First-principles data

Calculations on GaAlSb2 in Cm with AM05 (remark: doubtful: it relaxed to a cell whose proportions differ from the given one's by over 8%) yield an average volume per atom of 22.9 A^3/atom. With PBEsol, we obtain for scheelite-type KTcO4 in I41/a (-1.6% biaxial strain in the (001) plane) a strain along the (001) plane normal of 1.447 %.